Calculated properties

DFT-r2SCAN gives N on O's site next to Si on In's site in bixbyite In2O3 [Ia-3] (in its lowest form at each charge) (remark: the supercell may bias an open shell's anisotropy; not checked against measurements) a lower bound over defect orientations of the formation energy change per unit tensile biaxial strain in the (001) plane, charge +3, Fermi level at VBM of -71 meV/%, a max. slope of formation energy vs. (001) biaxial tensile strain across orientational variants of the defect, q = +3, EF = VBM of 108 meV/%, a strain derivative of the defect formation energy for uniaxial stress along [110] (tensile strain positive), charge state +3, EF at the VBM, minimum over defect orientations of -67 meV/% and a formation energy change per unit tensile strain under [110] uniaxial stress, highest value over orientations, q = +3, EF at the valence band maximum of 66 meV/%. r2SCAN+rVV10 predicts that the (110) face of the Pbcn phase of Hf0.5Zr0.5O2 (with H2O at Δμ = -1.5 eV (relative to the free molecule, 0 K), most stable termination located) (remark: not checked against measurements) has a water coverage of 5.1 H2O per nm². DFT-PBEsol predicts that the band of the antisymmetric C-H stretch of CH3 bonded to Si (6 modes per cell) at the reacting site after the step SiMe3(NMe2) → SiMe3* + NMe2* on bare α-quartz SiO2(0001), closed by siloxane bridges (1.4 nm² cell) (remark: not checked against measurements; the product may have lower forms) has an out-of-plane IR intensity per cell of 9.5 km/mol. ωB97M-V without VV10//ωB97X-D3(BJ) predicts that gaseous Ti(NHtBu)(OMe)3 (name: (tert-butylamido)trimethoxotitanium) (remark: not checked against measurements) has an isotropic static electronic polarizability of 22.5 Å3. HSE06 ΔSCF on r2SCAN geometries gives an O atom (neighbours Ga at 1.88 Å (which has 5 O), Ga at 1.88 Å (4 O), In at 2.15 Å (6 O), Zn at 2.33 Å (5 O)) in amorphous indium gallium zinc oxide with an atomic ratio of In:Ga:Zn = 2:3:1 (quenched, defect-free, sample ID 6) (remark: not checked against measurements; a learned potential made the glass) an O 1s binding energy relative to the average for oxygen in the defect-free film of 0.67 eV. r2SCAN ΔSCF on HSE06 geometries predicts that a Hf atom (bonded to 3 O at 1.90 to 2.29 Å and 2 N at 2.05 to 2.22 Å; 0.5 Å into the amorphous SiO2 from the SiO2/HfO2 interface nearest the channel's lower face) in a stack of HfO2 on Si(001) with a nitrided SiO2 interfacial layer (remark: atoms' shifts narrowly missed their lab check; one small model of the interface; a final state kept from drawing electrons into an empty level; the frozen core made Hf's shifts 21% too large in test molecules; includes this model's interface dipole) has a Hf 4f XPS peak shift towards higher binding energy from the average position inside the amorphous HfO2 of -0.52 eV. optB88-vdW//rev-vdW-DF2 gives atomic N adsorbed on Mo(321) precovered with 14.4 NH per nm² (1.11 nm² cell) (remark: the same calculation in rev-vdW-DF2 missed its lab check on clean surfaces; the layer rearranges into a higher form than its reference, and a lower one may exist; the search may have missed a lower arrangement of the layer) a formation energy with NH3(g) and H2(g) as reference states of -0.24 eV and an adsorption energy relative to that on the clean surface (positive = destabilized) of 0.65 eV. ωB97M-V/SMD//B3LYP-D4 predicts that the fourth transition state in the aqueous cleavage of the Si-N bond of Si(SiH3)2(NH2)-NHSiH3 (a cluster model of silicon-rich nitride) by HF2⁻ (3 further explicit waters, etchant at 1 mol/L, associative path; at this point: H transfer) has a Wiberg bond index of the Si–N bond to the leaving group of 0.37, an IAO atomic charge at the Si centre of 1.20 e and a leaving N atom charge (IAO) of -0.92 e. r2SCAN ΔSCF predicts that an O atom (neighbours Ga at 1.85 Å (which has 4 O), Ga at 1.87 Å (3 O), Zn at 1.93 Å (4 O); 2.94 Å from the defect) at an O vacancy holding one H (charge -1; as H on metal; the missing O was bonded to 3 Ga; nearest metals Ga at 1.7 Å, Ga at 1.8 Å, Ga at 2.2 Å, Zn at 2.9 Å and Ga at 3.1 Å) in non-crystalline Ga-Zn oxide of metal composition Ga:Zn = 2:1 (remark: not checked against measurements; a learned potential made the glass; metals trap two of the electrons; without the cell's charged background, about 0.2 eV higher per unit of positive charge) has an O 1s binding energy relative to the average for oxygen in the defect-free film of -0.51 eV. DFT-r2SCAN predicts that C11b MoSi2 with Ti substituted on Mo sites at the (112)[1-10] symmetric tilt grain boundary (one solute per 0.82 nm² of GB, occupying the Mo site that is most compressed) (remark: not checked against measurements) has a segregation energy relative to a substitutional site in bulk MoSi2 (negative = favorable segregation) of -0.14 eV. DD-PBE0 on HSE06 geometries gives a N interstitial complexed with a substitutional Bi dopant (N_i–Bi_Si) in c-Si (charge +1, spin 1/2, about Cs symmetry, nucleus: N with 3 Si at 1.73 to 1.76 Å, part of the defect, 1.73 Å from the atom with the most spin) (remark: sensitive to the k-mesh; rough, as it's sensitive to the k-mesh) an isotropic part of the nitrogen-14 hyperfine tensor of 8.05 MHz and a ¹⁴N dipolar HFCC A_dip (A∥ = A_iso + 2A_dip) of 1.19 MHz. DFT-r2SCAN predicts that a Ga atom (bonded to 4 O; 2.78 Å from the defect) at an O vacancy holding one H (charge -1; as H on metal; the missing O was bonded to 2 In and 1 Zn; nearest metals In at 1.8 Å, In at 1.9 Å, Zn at 2.2 Å, Ga at 2.8 Å and Ga at 3.0 Å) in am-InGaZnO4 (remark: not checked against measurements; a learned potential made the glass; the structure isn't a minimum in HSE06; it may ionize in a larger cell; metals trap two of the electrons, and in HSE06 such forms are almost never as stable as charge +1; without the cell's charged background, about 0.2 eV higher per unit of positive charge; with the core hole its sign may differ) has an initial-state contribution to the Ga 1s binding energy shift from the average over Ga atoms in the defect-free film of 0.00 eV and an initial-state ΔBE(Ga 1s) vs. the same atom without the defect of 0.08 eV. r2SCAN+rVV10 predicts that the etch step (*N)(*O)2Si(NH2) + HF(g) + H2O(g) → (*N)(*O)2SiF + H2O(g) + NH3(g) (HF replacing NH2, with H2O as the proton's relay) on amorphous Si2N2O surface bearing 1.7 NH2 groups, 3.4 OH groups and 3.4 NH groups per square nanometer (Si site, starting coordination 2 O (1.63, 1.64 Å) + 2 N (1.71, 1.72 Å), rupture of the 1.71 Å bond, lateral cell area 1.18 nm²) (remark: this method missed its lab check on barriers; its edge-sharing tetrahedra may be unusually reactive; one patch of a glass that a learned potential made; one site of one small amorphous model; the surface is metastable, as it has a lower form) has an activation energy from the adsorbed state of 0.65 eV. ωB97M-V/C-PCM//B3LYP-D4 gives borosilicate glass B-O scission by HF (aqueous, cluster model B(OH)2-OSi(OH)3) (A-type (associative) path, +1 explicit H2O, 1 M etchant) (remark: this method missed its lab check) a Gibbs energy change ΔG for forming the prereaction complex from the separated reactants at 25 °C of 19.6 kJ mol⁻¹, a ΔG at 25 °C from the separated reactants to the first transition state (B–F bond formation with hydrogen transfer) of 59.7 kJ mol⁻¹, a ΔG(INT1, adduct) at 25 °C relative to separated reactants of 65.7 kJ mol⁻¹, a relative Gibbs energy of TS2 (hydrogen transfer, 25 °C, separated reactants as zero) of 76.9 kJ mol⁻¹, a G_rel of intermediate 2 (adduct, 25 °C, reference: reactants at infinite separation) of 17.5 kJ mol⁻¹ and a relative free energy of TS3 (2 H transfers, 25 °C, isolated reactants = 0) of 57.9 kJ mol⁻¹. DD-r2SCAN gives a H interstitial complexed with Se substituting for As (H_i–Se_As) in cubic GaAs (most favourable atomic arrangement for each defect charge) (remark: the pair may not be bound) a (2+/0) CTL above the VBM of 0.30 eV, a dε(+2/0)/dP, referenced to the VBM of -34 meV/GPa and a pressure derivative of the (+2/0) level depth below the conduction-band minimum of 147 meV/GPa. r2SCAN+rVV10 gives a surface O atom (bonded to 2 Hf, and to C of the adsorbate; 0.1 Å below the adsorbate-free surface's top heavy atom) beside reacted hexafluorobutadiene (turned into C4HF6 (with H from the slab, on Hf and O)) on (001)-oriented monoclinic HfO2 after surface hydroxylation (7.6 × 10¹⁴ OH/cm² in bridging sites) (at a coverage of 0.95/nm²) (remark: other products may be lower) a shortest O–Hf bond length of 2.17 Å, a maximum bond distance r_max(O–Hf) of 2.26 Å and an O–C bond length to the adsorbate of 1.34 Å.